Calculated properties

Crystal & Symmetry & Case & Theory & Result \\
\hline
Mg2SSe & P3m1 & - & HSE06 & theoretical min. direct gap 3.890 eV \\
BaBe3O4 & P-62c & using the SrBe3O4 cell parameters & PBE & theoretical electronic band gap 4.52 eV \\